Computed values

[PBEsol on r2SCAN geometries] extra Co atom in porous OSG (SiCOH) with CH3:Si = 2:3, charge state 0, averaged over the lowest-energy site in each cell (remark: not checked against measurements; the glass is a bond-switching model; this method may prefer other sites): formation energy with μ_Co = E(bulk Co) = 4.20 eV, E_sol vs. isolated Co atom = -1.62 eV
[PBEsol on r2SCAN geometries] Pb interstitial in a-Al2O3, charge state 0, averaged over the lowest-energy site in each cell (remark: not checked against measurements; a learned potential made the glass; charge or spin leaves the guest in some cells): formation energy with μ_Pb = E(bulk Pb) = 3.03 eV, E_sol vs. isolated Pb atom = -0.31 eV
[HSE06 on r2SCAN geometries] interstitial Ru atom in a-SiC:H with 42% H, in charge state -1, EF = (E_VBM + E_CBM)/2, averaged over the most favourable site per cell (remark: not checked against measurements; the glass is a bond-switching model): E_sol vs. isolated Ru atom = -3.76 eV
[r²SCAN] NiAl [Pm-3m], interstitial S, most stable site, S next to 4 Ni and 2 Al, S taken from H2S with release of H2 (remark: not checked against measurements): solution energy E_sol excluding zero-point energy = 4.46 eV, ZPE-corrected solution energy = 4.39 eV
[r2SCAN+rVV10 on rescaled r2SCAN geometries] hexagonal TaN (tantalum nitride) [P-6m2], point defect B(i), energetically most favorable site, B supplied by B2H6 precursor, H2 given off (remark: not checked against measurements): solution energy E_sol excluding zero-point energy = 5.62 eV, solution energy including r2SCAN zero-point energy = 5.31 eV
[r2SCAN+rVV10] amorphous SiO2 structure of typical density obtained via bond-switching moves, one triplet O2 molecule, lowest-energy interstitial site of one cell, centre 3.25 Å from the nearest pristine host atom, shortest nonbonded contact O···O 3.19 Å (remark: not checked against measurements; the glass is a bond-switching model; the search can miss sites where the gas takes an electron or reacts): solution energy (relative to the free gas, negative if bound) = -0.30 eV, E_sol(with ZPE) − E_sol(without ZPE) = 0.01 eV
[r²SCAN] trigonal V2N (divanadium nitride) [P-31m], point defect Ru(N), energetically preferred inequivalent site, rich-limit μ set by the bulk elements or by vacancies forming spontaneously, secondary compounds excluded (remark: not checked against measurements): Ru impurity formation energy in the V-rich limit, referenced to bulk Ru = 3.34 eV, Ru impurity formation energy in the N-rich limit, referenced to bulk Ru = 6.63 eV
[optB86b-vdW on r2SCAN geometries] orthorhombic Mo2C (dimolybdenum carbide) [Pbcn], point defect W(Mo), chemical potentials bounded by the elemental phases or spontaneous vacancy formation, competing compounds not considered (remark: not checked against measurements): W impurity formation energy in the Mo-rich limit, referenced to bulk W = 0.11 eV, W impurity formation energy in the C-rich limit, referenced to bulk W = -0.17 eV